The (100) face of HgBeTe2 (P-4m2) was studied in r2SCAN+rVV10, where its surface energy equals 0.4 J/m².

The (10-11) surface of ZrV17B36 (P6/mmm) was studied in DFT-r2SCAN, where its surface energy equals 2.6 J/m².